Calculated properties

| compound | case | method | remark | change in adsorption energy relative to the clean surface (positive = weaker binding) [eV] |
|---|---|---|---|---|
| Pt(CH3)3Cp adsorbed on Si-terminated PtSi(011) (axes b < a < c) precovered with 3.8 CH3 per nm² | supercell area of 1.58 nm² | RPBE//rev-vdW-DF2 | the same calculation in rev-vdW-DF2 missed its lab check on clean surfaces; it binds differently on the clean surface | 0.14 |